Ga2PAs [Pmn2_1, no. 31] by DFT (PBE) → volume per atom 22 A^3/atom
AuSbTe2 [R3m], (11-20) surface, 8.3 Å film by MACE-MPA-0 (machine-learned potential) → E_surf 0.2 J/m^2
NbVP2 [Imm2, no. 44] by PET-MAD-S 1.6 (machine-learned potential) → heat of formation -1.0 eV atom⁻¹
SnBiSbTe4 [R3m, no. 160], Zr_Bi defect, on 1 of 4 sublattice sites by rev-vdW-DF2 → lattice constant a 4.403 Å, lattice constant c 41.47 Å, mean dopant-site bond length (CN = 6) 2.956 Å, ΔV_atom/V_atom -0.554 %
θ-Al2O3, V_O× defect (site 2 of 3), 30 atoms/cell by DFT (PBEsol) → mean radial displacement of the defect's first coordination shell (positive outward) -0.080 Å, max. displacement of host atoms 0.149 Å
Al3Sb2As [P3m1], (11-20) surface, 8.6 Å film by SCAN (remark: doubtful: it includes the strain energy of another functional's geometry) → E_surf 0.7 J/m^2
HfS2 [Pca21] by DFT (PBEsol) → total (electronic + ionic) dielectric constant 23 [measured: HfS2 (CdI2 type, P-3m1): static permittivity 23.1 (in the basal plane, 298 K, from oscillator fit to reflectance, infrared reflectance)]
(110) SrHf5 surface [P2/m, no. 10], 8.3 Å thick film by PET-OMat-S (machine-learned potential) → E_surf 1.0 J/m^2
BaZnOS [Cmcm], (100) surface, 7.8 Å film by DFT (PBEsol) → ionization potential 4.6 eV
(100) ZrTiSi2 surface [Pmn2_1, no. 31], 3.7 Å thick film by DFT (PBE) → E_vac − E_F 4.0 eV
Ge4STeSe2 [Pm] by rev-vdW-DF2 → computed bandgap energy 0.7 eV
HfS3 [P2_1/m, no. 11] by r2SCAN+D3(BJ) → volume per atom 20 A^3/atom